{"formula": "zircon-type ZrSiO₄", "case": "silicon-site vacancy (VSi), net spin 2 μB at charge 0 and 1 μB at charge -1", "xc": "HSE06 hybrid DFT", "remark": "the same atoms are lower as another defect", "mass-weighted displacement ΔQ between charge states 0 and -1 [amu^½ Å]": 2.67, "max. atomic displacement, 0/-1 [Å]": 0.36}
{"formula": "sapphire (aluminum(III) oxide)", "case": "interstitial tantalum (Taᵢ), net spin 1 μB at charge +2 and 2 μB at charge +1", "xc": "r2SCAN meta-GGA", "remark": "one charge is never the lowest (negative U)", "mass-weighted displacement ΔQ between charge states +2 and +1 [amu^½ Å]": 0.94, "max. atomic displacement, +2/+1 [Å]": 0.08}
{"formula": "rutile SnO2", "sg": "P42/mnm", "case": "vanadium (V, which isn't a vacancy) on Sn's site, net spin 0 μB at charge +1 and 1 μB at charge 0", "xc": "HISS", "mass-weighted displacement ΔQ between charge states +1 and 0 [amu^½ Å]": 3.22, "max. atomic displacement, +1/0 [Å]": 0.16}
{"formula": "m-hafnium(IV) oxide", "case": "silicon incorporated on the hafnium sublattice complexed with niobium incorporated on the hafnium sublattice (SiHf–NbHf), net spin 2 μB at charge -1 and 1 μB at charge -2, in a metastable form at charge -1", "xc": "HISS", "remark": "may be a broken-symmetry spin state", "mass-weighted displacement ΔQ between charge states -1 and -2 [amu^½ Å]": 1.44, "max. atomic displacement, -1/-2 [Å]": 0.13}
{"formula": "elemental silicon (Si)", "case": "substitutional tellurium dopant complexed with a substitutional tin dopant (TeSi–SnSi), net spin 1 μB at charge +1 and 0 μB at charge 0", "xc": "r2SCAN meta-GGA", "remark": "depends on the cell's size", "mass-weighted displacement ΔQ between charge states +1 and 0 [amu^½ Å]": 0.33, "max. atomic displacement, +1/0 [Å]": 0.02}
{"formula": "4H-carborundum", "sg": "#186", "case": "silicon-site vacancy complexed with arsenic incorporated on the silicon sublattice (VSi–AsSi), on the quasi-cubic site of Si and the quasi-cubic site of Si, net spin 2 μB at charge -1 and 1 μB at charge -2", "xc": "HISS", "remark": "the spin is unsure", "mass-weighted displacement ΔQ between charge states -1 and -2 [amu^½ Å]": 0.79, "max. atomic displacement, -1/-2 [Å]": 0.08}
{"formula": "indium monophosphide (InP)", "case": "silver incorporated on the indium sublattice (AgIn), net spin 2 μB at charge 0 and 1 μB at charge -1", "xc": "DD-r2SCAN", "mass-weighted displacement ΔQ between charge states 0 and -1 [amu^½ Å]": 2.20, "max. atomic displacement, 0/-1 [Å]": 0.07}
{"formula": "V_In near the Al₂O₃/In₀.₅Ga₀.₅As(001) interface (As-terminated In₀.₅Ga₀.₅As)", "case": "5.4 Å into the In0.5Ga0.5As from interface 2, the lower As-terminated (001) face of In0.5Ga0.5As against Al2O3, at a site bonded to 4 As", "xc": "HSE06 hybrid DFT", "remark": "one site in one model; one charge is only metastable; this method missed its lab check; includes rebonding", "mass-weighted displacement ΔQ between charge states -1 and -3 [amu^½ Å]": 16.6}
{"formula": "indium gallium zinc oxide (InGaZnO₄)", "sg": "#10", "case": "zinc-on-gallium antisite complexed with magnesium incorporated on the zinc sublattice (ZnGa–MgZn), with its cations ordered, net spin 1 μB at charge 0 and 0 μB at charge -1", "xc": "HISS", "mass-weighted displacement ΔQ between charge states 0 and -1 [amu^½ Å]": 2.90, "max. atomic displacement, 0/-1 [Å]": 0.16}
{"formula": "hafnium zirconate (HfZrO₄)", "sg": "#7", "case": "strontium incorporated on the hafnium sublattice (SrHf), net spin 1 μB at charge -1 and 0 μB at charge -2", "xc": "HISS", "remark": "one charge is never the lowest (negative U)", "mass-weighted displacement ΔQ between charge states -1 and -2 [amu^½ Å]": 3.25, "max. atomic displacement, -1/-2 [Å]": 0.29}
{"formula": "anatase TiO2", "sg": "I41/amd", "case": "Mn on Ti's site, net spin 3 μB at charge 0 and 4 μB at charge -1", "xc": "HISS", "mass-weighted displacement ΔQ between charge states 0 and -1 [amu^½ Å]": 1.72, "max. atomic displacement, 0/-1 [Å]": 0.16}
{"formula": "α-quartz SiO2", "sg": "P3221", "case": "C on Si's site next to interstitial F, net spin 1 μB at charge -2 and 0 μB at charge -3", "xc": "r2SCAN meta-GGA", "remark": "it has rearranged away from the named sites; the pair isn't bound at some charges; an unsure charge correction", "mass-weighted displacement ΔQ between charge states -2 and -3 [amu^½ Å]": 14.75, "max. atomic displacement, -2/-3 [Å]": 1.58}
{"formula": "gallium mononitride (GaN)", "case": "zinc incorporated on the gallium sublattice complexed with magnesium incorporated on the gallium sublattice (ZnGa–MgGa), net spin 2 μB at charge 0 and 1 μB at charge -1", "xc": "DD-r2SCAN", "mass-weighted displacement ΔQ between charge states 0 and -1 [amu^½ Å]": 0.70, "max. atomic displacement, 0/-1 [Å]": 0.04}
{"formula": "monoclinic zirconium(IV) oxide", "case": "scandium incorporated on the zirconium sublattice (ScZr), net spin 1 μB at charge 0 and 0 μB at charge -1", "xc": "HSE06 hybrid DFT", "remark": "the same atoms are lower as another defect", "mass-weighted displacement ΔQ between charge states 0 and -1 [amu^½ Å]": 2.45, "max. atomic displacement, 0/-1 [Å]": 0.16}
{"formula": "zinc-blende GaAs", "sg": "F-43m", "case": "Zn on Ga's site next to a vacancy of As, net spin 0 μB at charge +2 and 1 μB at charge +1", "xc": "r2SCAN meta-GGA", "remark": "one charge is never the lowest (negative U)", "mass-weighted displacement ΔQ between charge states +2 and +1 [amu^½ Å]": 5.53, "max. atomic displacement, +2/+1 [Å]": 0.55}
{"formula": "O vacancy near the interface of a-SiO₂ on ML MoS₂", "case": "5.1 Å into the amorphous SiO2 from interface 1, at a site bonded to 2 Si", "xc": "HSE06+D3(BJ)", "remark": "one site in one model; one charge is only metastable; this method missed its lab check; includes rebonding", "mass-weighted displacement ΔQ between charge states +1 and 0 [amu^½ Å]": 8.6}
{"formula": "interstitial H near the interface of ZrO2/SiO2 on Si(001)", "case": "0.3 Å into the amorphous SiO2 from interface 4, the lower (001) face of Si against SiO2, bonded to 1 O at charge +1, bonded to 1 Si at charge -1", "xc": "HSE06 hybrid DFT", "remark": "one site in one model; its depth differs with its charge; this method missed its lab check; includes rebonding", "mass-weighted displacement ΔQ between charge states +1 and -1 [amu^½ Å]": 10.6}
{"formula": "carbon (C)", "sg": "#227", "case": "monovacancy complexed with a substitutional oxygen dopant (VC–OC), net spin 0 μB at charge +2 and 1 μB at charge +1", "xc": "r2SCAN meta-GGA", "remark": "may be a broken-symmetry spin state; one charge would lose its carrier to a band", "mass-weighted displacement ΔQ between charge states +2 and +1 [amu^½ Å]": 0.35, "max. atomic displacement, +2/+1 [Å]": 0.04}
{"formula": "aluminium arsenide (AlAs)", "case": "aluminum-on-arsenic antisite (AlAs), net spin 2 μB at charge +2 and 3 μB at charge +1", "xc": "HISS", "remark": "one charge is never the lowest (negative U)", "mass-weighted displacement ΔQ between charge states +2 and +1 [amu^½ Å]": 3.75, "max. atomic displacement, +2/+1 [Å]": 0.59}
{"formula": "beta-trisilicon tetranitride", "case": "nitrogen-site vacancy complexed with aluminum incorporated on the silicon sublattice (VN–AlSi), on the N site with 3 Si neighbours at a mean 1.73 Å, net spin 1 μB at charge +1 and 0 μB at charge 0", "xc": "HSE06 hybrid DFT", "remark": "one charge is never the lowest (negative U)", "mass-weighted displacement ΔQ between charge states +1 and 0 [amu^½ Å]": 2.91, "max. atomic displacement, +1/0 [Å]": 0.29}
{"formula": "magnesium monoxide (MgO)", "case": "lead incorporated on the magnesium sublattice (PbMg), net spin 1 μB at charge +1 and 0 μB at charge 0", "xc": "r2SCAN meta-GGA", "mass-weighted displacement ΔQ between charge states +1 and 0 [amu^½ Å]": 1.00, "max. atomic displacement, +1/0 [Å]": 0.09}
{"formula": "argutite (germanium(IV) oxide)", "case": "nitrogen incorporated on the oxygen sublattice (NO), net spin 0 μB at charge +5 and 1 μB at charge +4, in a metastable form at charge +5", "xc": "HSE06 hybrid DFT", "remark": "it has rearranged away from the named sites; the same atoms are lower as another defect; an unsure charge correction", "mass-weighted displacement ΔQ between charge states +5 and +4 [amu^½ Å]": 2.73, "max. atomic displacement, +5/+4 [Å]": 0.29}
{"formula": "an O vacancy near the interface of orthorhombic Hf0.5Zr0.5O2(100) on amorphous Al2O3", "case": "2.1 Å into the orthorhombic Hf0.5Zr0.5O2 from interface 2, at a site bonded to 1 Hf + 2 Zr", "xc": "HSE06 hybrid DFT", "remark": "one site in one model; this method missed its lab check; includes rebonding", "mass-weighted displacement ΔQ between charge states 0 and -2 [amu^½ Å]": 6.6}
{"formula": "Al on Zr's site near the interface of amorphous ZrO2 on amorphous Al2O3", "case": "2.7 Å into the amorphous ZrO2 from interface 1, at a site bonded to 8 O", "xc": "HSE06 hybrid DFT", "remark": "one site in one model; a metastable level; includes a wider rearrangement of the stack; involves a charge at which the stack's own anions bond to each other; this method missed its lab check; includes rebonding", "mass-weighted displacement ΔQ between charge states +1 and 0 [amu^½ Å]": 12.8}